HSE06 on r2SCAN geometries predicts that an O atom (bonded to 1 In, 1 Ga and 1 Zn at 1.81 to 2.10 Å) (the higher in coupling of 2 such) in InGaZnO4 (amorphous, low density, 5.53 g/cm³) (defect-free, quenched sample 1) (remark: such values missed their lab check; a learned potential made the glass) has a ¹⁷O NMR quadrupolar coupling parameter C_Q of 5.25 MHz.